Simulation summary

Q: What does perturbation theory (r2SCAN) give for Cu$_2$Al$_2$Se$_3$S [C2]?
A: The high-frequency dielectric constant used as input to AMSET is 6.7.

Task: estimate the perturbation theory (r2SCAN) result for Cu$_2$InGaSeS$_3$ [P1].
Answer: high-frequency dielectric constant used as input to AMSET 8.4